O8 Sr1 Ti1 V2 (space group P-3m1, No. 164), +2.4% biaxial strain in the (11-20) plane by GGA-PBEsol → mean electron effective mass 1.03 m_e
Sr4Zr4O11 (space group Amm2) by v2-sregTM (remark: doubtful: the gap is so narrow that the bands may be inverted) → mean electron effective mass 0.64 m_e
C13H9BrN2O2Te (space group P2_1/c, No. 14) by r²SCAN+D3(BJ) → mean electron effective mass 3.31 m_e
Cs1 F7 Y2 (space group Cmmm, No. 65) by r²SCAN → mean electron effective mass 0.57 m_e
TiO2 (titanium dioxide) (space group P4_12_12, No. 92) by LDA → mean electron effective mass 0.91 m_e; vs measured: TiO2 (anatase, I41/amd): electron mass 1 m_e (smallest effective mass, slightly oxygen-deficient)
As6 Ge3 Mg4 P2 Si1 (space group P1, No. 1) by GGA-PBEsol → mean electron effective mass 0.14 m_e
Cd1 Pb3 S4 (space group Imma, No. 74) by GGA-PBEsol (remark: doubtful) → mean electron effective mass 0.25 m_e
C3H5AuFN (space group P2_1/m, No. 11) by HISS (remark: doubtful) → mean electron effective mass 1.48 m_e
Li4 Nb4 O7 S1 (space group Cm, No. 8) by GGA-PBEsol → mean electron effective mass 2.05 m_e
AgZnPS2O2 (space group C2) by SG4 → mean electron effective mass 0.31 m_e
O6 Sn1 Sr2 Ti1 (space group Fm-3m, No. 225) by GGA-PBEsol (remark: doubtful) → mean electron effective mass 3.03 m_e
chalcopyrite silver aluminum telluride, -1.5% biaxial strain in the (100) plane by mBJ → mean electron effective mass 0.18 m_e
Al3 As4 In2 Sb1 (space group Imm2, No. 44) by GGA-PBEsol → mean electron effective mass 0.05 m_e
Al2 Se5 Sr2 (space group Ima2, No. 46) by r²SCAN → mean electron effective mass 0.29 m_e
Ca2 Ge1 Si1 Sr2 (space group Imma, No. 74), +3% biaxial strain in the (001) plane, other dimensions held by MVS → mean electron effective mass 0.39 m_e
Hf1 Ir1 Li1 Si1 (space group F-43m, No. 216) by SCAN+rVV10 → mean electron effective mass 0.46 m_e
C4H9N (space group P21/c), +4.5% shear strain between [100] and [010] by r²SCAN+rVV10 (remark: doubtful: the cell may not be fully relaxed) → mean electron effective mass 1.25 m_e
Ca2Al2O5 (dicalcium aluminate) (space group Ima2, No. 46), at 4 GPa by r²SCAN → mean electron effective mass 0.50 m_e
CuAlS2 (space group P42/m), on the lattice of CuAlSe2 by PBEsol+D3 → mean electron effective mass 1.00 m_e; vs measured: unstrained CuAlS2 (I-42d): electron mass 0.12 m_e (single crystal, exciton reflectivity analysis)
As2 Cs1 K1 Sn2 (space group P3m1, No. 156) by HSEsol → mean electron effective mass 0.12 m_e
C7H4Cl2O (space group P21), +3% biaxial strain in the (001) plane by rVV10 (remark: doubtful: the result may have an error that comes from the set-up or the analysis) → mean electron effective mass 3.96 m_e
As1 K1 Sr1 (space group P4/nmm, No. 129) by GGA-PBEsol → mean electron effective mass 0.22 m_e
C6H6S6 (space group P21/c), +2.4% uniaxial strain along [010] by r²SCAN+D3(BJ) → mean electron effective mass 1.60 m_e
C2 N2 Se3 (space group Pnma, No. 62) by r²SCAN+D3(BJ) → mean electron effective mass 0.71 m_e